Calculated properties

transition-state theory on r2SCAN+rVV10 gives the reaction AcOH → C2H4O2* (in which the surface's Si-Si bond parts; AcOH = acetic acid) on Si(100)-(2×1):H with one H per dimer atom (surface cell area 1.18 nm², p = 10 Pa) (remark: this method missed its lab check on sticking probabilities; with estimated vibrations) a log₁₀ of the Arrhenius prefactor for the surface reaction starting from the adsorbed state, in s⁻¹, at 250 °C of 11.8 and a log10 of the rate constant from the adsorbed state in s⁻¹ at 250 °C of -3.0.
LAK on r2SCAN geometries gives an In atom (bonded to 5 O; 3.63 Å from the defect) at interstitial H (charge +1; as a hydroxyl; nearest metals Zn at 2.5 Å, Ga at 2.5 Å, Zn at 2.5 Å, Ga at 2.7 Å and Zn at 3.0 Å) in low-density amorphous structure of InGaZnO4 at 5.53 grams per cubic centimetre (remark: such values missed their lab check, which had only other elements; a learned potential made the glass) a ¹¹⁵In C_Q of 515 MHz.
r2SCAN molecular dynamics gives one impact of a neutral 5 eV H atom on amorphous SiO2 with free OH at a surface density of 1.4 groups/nm² (normally incident, aimed 0.34 Å from O at depth 0.6 Å and 1.46 Å from Si at depth 1.2 Å, substrate temperature 0 K, depths relative to the highest substrate atom, negative above it) (remark: one trajectory, not a mean; a learned potential made the glass) a projectile KE after 12.4 fs of 3.83 eV, a projectile KE after 14.7 fs of 4.04 eV, a projectile KE after 17 fs of 4.04 eV and a projectile KE after 19.3 fs of 4.03 eV.
detailed balance with unit sticking on r2SCAN+rVV10//rev-vdW-DF2 gives cyclo-CH2CH2CH2CHCH_ads at the Al/Ir-terminated IrAl(110) surface (remark: the same calculation in rev-vdW-DF2 missed its lab check on binding energies) a lg(k_des/s⁻¹) at T = 200 °C of 0.9, a lg(k_des/s⁻¹) at T = 300 °C of 3.9 and a lg(k_des/s⁻¹) at T = 400 °C of 5.9.
PBE0-D3(BJ)//ωB97X-D3(BJ) gives the reactant complex of the gas-phase abstraction CuI + SiH3 → Cu + SiH3I (doublet state) (remark: not checked against measurements) a ΔH(298 K) relative to separated reactants of -118.4 kJ mol⁻¹.
HSE06 on r2SCAN+rVV10 geometries predicts that Pca2_1 Hf0.5Zr0.5O2:(Gd,Ti) with 6.25% Gd and 3.12% Ti on the cation sublattice and 1.56% charge-compensating V_O on the O sublattice (unstressed, a single quasi-random Zr15Hf14Gd2TiO63 supercell, uniform P reversal in which polar and spacer layers trade places) (remark: 4f levels left out) has a calculated band gap Eg (at the transition state) of 4.45 eV.
r2SCAN-D4//ωB97X-D3(BJ) predicts that the gas-phase dissociative electron attachment e⁻ + Te(iPr)F → Te(iPr)⁻ + F (remark: not checked against measurements) has a thermochemical threshold Eth(0 K) of 1.86 eV.
r²SCAN gives ZnO (P63mc) with Ca on 6.25% of the Zn sites (2.6×10²¹ cm⁻³) (periodic array of neutral dopants, at the undoped r2SCAN lattice, no spin-orbit coupling) (remark: not checked against measurements) a conduction band velocity renormalization v/v_undoped at the nominal Fermi level for one electron per dopant (corrected for Brillouin-zone folding) of 1.01, a conduction-band spectral weight after unfolding, at the energy one electron per impurity atom would reach of 93 %, a Ca-projected weight of the conduction band at the EF expected for one electron per dopant of 0.8 % and a site-projected conduction-band weight (replaced atom, before doping, at the level reached with one electron per dopant) of 2.6 %.
LDA gives the antipolar Pbca phase of HfO2 with Al and Nb substituted on 6.25% and 6.25% of the cation sites, respectively (stress-free, Hf28Al2Nb2O64 SQS supercell, one configuration) (remark: not checked against measurements) a shortest pseudocubic lattice parameter of 4.918 Å, an intermediate-length cell edge in the pseudocubic setting of 4.977 Å and a length of the longest pseudocubic cell edge of 5.147 Å.
r2SCAN + T-matrix and Boltzmann transport gives N on O's site in bixbyite In2O3 (space group Ia-3) (neutral, 1 unpaired electron, 1e20 defects/cm³, 300 K, relaxation-time approximation) (remark: this method missed its lab check; leaves out scattering by the defect's spin or reorientation) a phonon frequency at 50% cumulative lattice thermal conductivity of 1.5 THz and a Λph at 50% cumulative κph of 120 nm.
B3LYP-D4/C-PCM with 12 explicit outer waters gives [VOCl2(H2O)3](aq) (oct., spin mult. 2) an average first-shell V–Cl distance of 2.413 Å, an average V–O(oxo) bond length of 1.587 Å, an average V–OH₂ bond length of 2.141 Å, a number of solute–outer water hydrogen bonds with the solute as donor of 6 and a number of hydrogen bonds donated to the solute by outer-shell water molecules of 4.
PBE0-D3(BJ)/SMD//B3LYP-D4 predicts that the aqueous cleavage of the Si-N bond of Si(NH2)2F-NHSiH3 (a cluster model of silicon nitride) by water (helped by ethylenediamine) (3 further explicit waters, etchant at 1 mol/L, associative path) (remark: this method missed its lab check; in ωB97M-V/SMD it lies below a neighboring minimum, so is no barrier from that side) has a ΔG_TS4 relative to the sum of the isolated reactants (Si-N scission, T = 25 °C) of 16.9 kJ mol⁻¹.
rev-vdW-DF2 gives the reaction Ru(PhEt)(chd)* → Ru(cyclo[CH2CHCHCHCHCH])(PhEt)* + H* on Ru(0001) precovered with 3.8 NH per nm² (1.59 nm² cell, PhEt: ethylbenzene, chd: 1,3-cyclohexadiene) a C-H bond length in the transition state (breaking bond) of 1.59 Å, a ν_imag of the transition state (magnitude, slab frozen) of 895 cm⁻¹, a net charge on the adsorbate at the saddle point (Bader partitioning) of -0.16 e and a ZPE(TS) − ZPE(reactant state) of -0.14 eV.
r2SCAN+rVV10//rev-vdW-DF2 predicts that the decomposition of SiHCl3* to SiCl3* + H* over silicon-terminated CoSi2(111) with preadsorbed chlorine (9.0 atoms/nm²) (surface cell area 1.12 nm²) (remark: the same calculation in rev-vdW-DF2 missed its lab check on clean surfaces' barriers; the surface itself rearranges; the barrier may be too high, as the path starts above the reactants' lowest state; the layer rearranges into a higher form than its reference, and a lower one may exist; may include a further rebuilding of the surface) has an activation barrier relative to the adsorbed reactant of 2.89 eV.
PBE0-D3(BJ) predicts that gaseous ScFCl2 has an electric dipole moment of 0.39 D, an energy of the highest-lying occupied molecular orbital of -9.31 eV, a calculated energy difference between the LUMO and the HOMO of 6.27 eV, a ZPE of 11.3 kJ mol⁻¹, a S°(298 K) of 329 J/(mol K) and a harmonic IR peak position of the most intense band of 716 cm⁻¹.
HSE06 on r2SCAN+rVV10 geometries predicts that a rutile TiO2 supercell (8 formula units) with 1 Al substituting for Ti and 1 F for O (coherent epitaxial (101) film on IrO2, most stable of the arrangements tested, P1 structure) (remark: not checked against measurements; for one orientation of the dopants) has a calculated band gap Eg of 3.68 eV.
transition-state theory on optB88-vdW//r2SCAN+rVV10 gives the reaction [C6H13S]* + HfCl4 → Cl* + [C6H13S]HfCl3 at a full inhibitor layer of hexanethiol (bound by HexSH → C6H13S* + ½ H2; 6.1 per nm²), less one molecule per cell, on clean Cu(111) surface (surface cell area 1.48 nm², p = 10 Pa) (remark: not checked against measurements; from a constrained structure, not a true saddle; the products lie above the transition state; the top may be a constrained point on the way into the layer; with estimated vibrations) an Arrhenius activation energy referenced to the adsorbed state at 250 °C of 1.27 eV, a log10 of the rate constant from the adsorbed state in s⁻¹ at 250 °C of -0.1 and a base-10 logarithm of the reactive sticking coefficient, 250 °C of -11.6.
PBEsol (partly with r2SCAN force constants) + T-matrix and Boltzmann transport predicts that a substitutional nickel impurity at the aluminum site (Ni_Al) in alpha-Al2O3 (direction-averaged, defect charge +1, carrier-phonon scattering not included) (remark: the same calculation in r2SCAN missed its lab check on dopants that give free carriers; the defect's scattering is probably a little low) has a lattice thermal conductivity (LTC) with 1 × 10^17 defects/cm^3 at T = 300 K of 36.5 W/m·K, a 300 K lattice thermal conductivity at a defect density of 1E18 cm-3 of 36.4 W/m·K, a lattice thermal conductivity at 300 K for a defect concentration of 1 × 10¹⁹ cm⁻³ of 36.1 W/m·K, a lattice thermal conductivity at 300 K for a defect concentration of 1 × 10²⁰ cm⁻³ of 33.2 W/m·K and a phonon heat conductivity for 1 × 10²¹ defects per cubic centimeter at 300 K of 22.3 W/m·K.
RPBE on rescaled r2SCAN geometries gives Ar trapped at a vacancy of Al in NiAl (space group Pm-3m) (Ar next to 8 Ni and 6 Al) (remark: not checked against measurements; the small cell strains the interstitial, raising its energy; the lone vacancy reconstructs, with one Ni atom moved from its own site to a site of Al) an interstitial Ar–vacancy binding energy without zero-point correction (positive = attractive) of 5.19 eV and a trapping energy of interstitial argon at the vacancy (positive if trapping is favourable, including r2SCAN zero-point energy) of 5.21 eV.
r2SCAN on r2SCAN+rVV10 geometries gives reacted SiMeCl3 (split into CH3Cl2Si (on Ir and O) and Cl (on Ir)) on Ir(111)-(2×2)-O (θ = 1/4, fcc sites) (coverage = 0.98/nm2) (remark: other products may be lower) an electron work function (EWF) with adsorbate of 5.40 eV.
transition-state theory on r2SCAN+rVV10 predicts that Mo(C6H6)2 adsorbed on a full inhibitor layer of butanethiol (bound by BuSH → C4H9S* + ½ H2; 5.6 per nm²), less one molecule per cell, on bare TiN(100) surface (1.78 nm² supercell) (remark: not checked against measurements; a structure isn't fully relaxed; the reference layer relaxed to a lower form; with estimated vibrations) has an Arrhenius E_des for intact molecular desorption at 250 °C of 0.49 eV, a log10 of the frequency factor for molecular desorption in s⁻¹ at 250 °C of 16.4, a 150 °C rate constant for desorption as the intact molecule, as log10(k/s⁻¹) of 10.6, a 250 °C rate constant for desorption as the intact molecule, as log10(k/s⁻¹) of 11.7 and a 350 °C rate constant for desorption as the intact molecule, as log10(k/s⁻¹) of 12.5.
r2SCAN+rVV10 gives the reaction Si-O + H2O → Si-OH + H-O of one molecule with one Si-O bond in CH2-bridged OSG (SiCOH) with CH2 at 25% of the bridging sites (modeled as Si32C16O48H32) (attack at the Si of one SiO3C1 unit, 1.63 Å bond picked for low saddle-point energy, leaving O shared by 2 Si with a bridging angle of 138°) (remark: this method missed its lab check on reaction energies; the glass is a bond-switching model) a ΔG of reaction at 25 °C, 1 bar per gas of 0.29 eV, a ΔG of reaction at 400 °C, 1 bar per gas of 0.91 eV and a ΔG of reaction at 900 °C, 1 bar per gas of 1.70 eV.
r2SCAN+rVV10 predicts that a free-standing (112) slab of tetragonal (P42/nmc) HfO2 with 8 cation layers (orientation given for a 3.6 × 3.6 × 5.2 Å bulk cell, each surface carrying 1 adsorbed HF per 36 Å²) (remark: not checked against measurements; it may have no barrier to the lower form; only metastable) has an interlayer spacing between cation layers 1 and 2 (numbered from the surface, averaged over both faces) of 1.654 Å, an interlayer spacing between cation layers 2 and 3 (numbered from the surface, averaged over both faces) of 1.864 Å, an interlayer spacing between cation layers 3 and 4 (numbered from the surface, averaged over both faces) of 1.816 Å and an interlayer spacing between cation layers 4 and 5 (numbered from the surface, averaged over both faces) of 1.787 Å.
r2SCAN+rVV10 predicts that Co adatom on free-standing graphene with a tetravacancy (one C and its three nearest neighbours removed) (relaxed adsorption geometry) has a net atomic charge of Co from Bader analysis of 0.79 e, a Hirshfeld magnetic moment of Co of 1.20 μ_B, a net spin magnetization of 1 μ_B and a d_min(Co–C) of 1.80 Å.